First-principles data

crystal & symmetry & system & functional & density of states within about 0.4 eV of the Fermi energy [states/eV per atom] \\
\hline
Ta2Pd9Au & P4/mmm & neutral Pd vacancy (site 4 of 4), 24-atom cell & r2SCAN meta-GGA & 0.336 \\